r2SCAN on r2SCAN+rVV10 geometries run on CaMgSi₂O₆ with an amorphous structure, reaction Si-O + H2O → Si-OH + H-O of one molecule with one Si-O bond, at one 1.68 Å bond picked as typical, with the attacked Si bonded to 4 O, and the leaving O to 2 Si and 1 Ca at angles of 89° and 124° to the bond (remark: not checked against measurements; a learned potential made the glass; other bonds change too; the search is unsure in glasses with a metal; includes a lasting rearrangement of the glass) finished: insertion energy of the intact molecule from the gas phase to a site beside the bond in the empty glass = 0.65 eV
PBE0-D3(BJ) on r2SCAN+rVV10 geometries run on non-crystalline SiCN hydrogenated to 39 at.% H (cell formula Si₃₆N₂₂C₂₈H₅₄), reaction Si-CH3 + HCl → Si-Cl + CH4 of one molecule with one Si-CH3 bond, at one 1.87 Å bond picked for a low transition state and for a low product, with the attacked Si bonded to 2 N and 2 C, and the leaving C to 3 H and 1 Si at angles of 110°, 111° and 113° to the bond (remark: not checked against measurements; the glass is a bond-switching model) finished: insertion energy of the intact molecule from the gas phase to a site beside the bond in the empty glass = 0.04 eV
r2SCAN+rVV10 run on PSG with a 1:8 P:Si atomic ratio (modeled as Si₃₂P₄O₇₄), reaction Si-O + NH3 → Si-NH2 + H-O of one molecule with one Si-O bond, at one 1.61 Å bond picked as typical, with the attacked Si bonded to 4 O, and the leaving O to 2 Si at an angle of 156° to the bond (remark: not checked against measurements; the glass is a bond-switching model) finished: insertion energy of the intact molecule from the gas phase to a site beside the bond in the empty glass = -0.20 eV
r2SCAN+rVV10 run on Si-rich a-SiN:H with 13 at.% H (Si₅₂N₅₆H₁₆ model), reaction Si-N + HF → Si-F + H-N of one molecule with one Si-N bond, at one 1.75 Å bond picked for a low transition state, with the attacked Si bonded to 3 N and 1 Si, and the leaving N to 3 Si at angles of 113° and 116° to the bond (remark: not checked against measurements; the glass is a bond-switching model) finished: insertion energy of the intact molecule from the gas phase to a site beside the bond in the empty glass = -0.80 eV